Calculated properties

In-Ga-Zn oxide (amorphous, 1:3:2 metal atomic ratio), In atom (with a share of the trapped electrons; neighbours O at 2.10, 2.13, 2.21 and 2.39 Å; nearest metal In at 2.90 Å; 1.77 Å from the defect) at an O vacancy holding one H (charge -1; as H on metal; the missing O was bonded to 2 In and 1 Ga; nearest metals In at 1.4 Å, In at 1.8 Å, Ga at 2.3 Å, Zn at 3.4 Å and Zn at 3.4 Å) by r2SCAN (remark: not checked against measurements; a learned potential made the glass; metals trap two of the electrons, and in HSE06 such forms are almost never as stable as charge +1; without the cell's charged background, about 0.2 eV higher per unit of positive charge; with the core hole its sign may differ) -> initial-state In 1s binding-energy shift (relative to its element's mean in the defect-free film) 0.23 eV, initial-state In 1s binding-energy shift (relative to the same atom without the defect) 0.42 eV
Si(100)-2×1 fully covered by Cl-Si-Si-Cl dimers, recoil ejection of SiCl from the surface, surface-normal impulse toward the vacuum on all of SiCl, linked to the slab by 3 Si–Si bonds, its Si located 1.94 Å below the uppermost atom, 1.18 nm² cell at 0 K by HSE06 on r2SCAN geometries (remark: the same calculation in r2SCAN missed its lab check on differences between elements' cohesive energies) -> frozen-atom removal energy (to take neutral SiCl far away with every atom frozen) 6.27 eV
O at the Σ9 (114)[1-10] symmetric tilt grain boundary in fcc Cu, interstitial dopant, areal concentration 3.69×10¹⁸ m⁻² by r2SCAN (remark: a lower structure may exist) -> shortest O-Cu distance 2.04 Å, shortest O-O distance 2.53 Å, Bader charge of the O solute -1.12 e, expansion normal to the boundary, relative to the clean one 0.31 Å
amorphous gallium-zinc oxide (1:2 Ga:Zn), Ga atom (bonded to 5 O at 1.92 to 2.17 Å), melt-quench model no. 2, without defects by r2SCAN (remark: such values missed their lab check; a learned potential made the glass) -> quadrupole coupling C_Q of ⁷¹Ga -9.8 MHz, field-gradient asymmetry η 0.29
In-Ga-Zn oxide (amorphous, 5:1:6 metal atomic ratio), Zn atom (bonded to 4 O; 3.17 Å from the defect) at an O vacancy (charge +2; the missing O was bonded to 2 In and 1 Ga; nearest metals In at 2.2 Å, Ga at 2.5 Å, Zn at 3.2 Å, Zn at 3.3 Å and In at 3.3 Å) by HSE06 on r2SCAN geometries (remark: such values missed their lab check; a learned potential made the glass; includes a lasting rearrangement of the glass) -> quadrupole coupling C_Q of ⁶⁷Zn 26.8 MHz
SiBr3Cl(ads) → SiBr3(ads) + Cl(ads) on Si-terminated C54-phase TiSi2(111) by rev-vdW-DF2 (remark: not checked against measurements) -> reaction energy (each species adsorbed separately) -0.89 eV
amorphous Si3N4 with 4.3 NH2 and 4.3 NH per 100 Å² of surface, reaction [C2H3O2]* + Ru(EtCp)(dmpd) → dmpd* + [C2H3O2]Ru(EtCp) (Ru(EtCp)(dmpd) = (2,4-dimethylpentadienyl)(ethylcyclopentadienyl)ruthenium) at a full inhibitor layer of acetic acid (bound by AcOH + NH2* → C2H3O2* + NH3; 4.3 per nm²), at a gas pressure of 10 Pa, in a 1.16 nm² simulation cell by transition-state theory on r2SCAN+rVV10 (remark: not checked against measurements; from a constrained structure, not a true saddle; its edge-sharing tetrahedra may be unusually reactive; one patch of a glass that a learned potential made; the slab has a lower form; with estimated vibrations) -> log10 of the prefactor of the reaction from the adsorbed state in s⁻¹ (250 °C) 14.3, log10 of the rate constant of the reaction from the adsorbed state in s⁻¹ (250 °C) -39.9
a-InGaZnO4 (cooling rate 270 K/ps), O atom (bonded to 2 Ga and 1 Zn; 3.21 Å from the defect) at interstitial H (charge -1; as H on metal; nearest metals Zn at 1.6 Å, Zn at 1.8 Å, In at 2.7 Å, Zn at 3.2 Å and Zn at 3.6 Å) by r2SCAN (remark: not checked against measurements; a learned potential made the glass; the structure isn't a minimum in HSE06; usually not the lowest form at this charge; without the cell's charged background, about 0.2 eV higher per unit of positive charge; with the core hole its sign may differ) -> initial-state O 1s binding-energy shift (relative to its element's mean in the defect-free film) -0.04 eV, initial-state O 1s binding-energy shift (relative to the same atom without the defect) -0.05 eV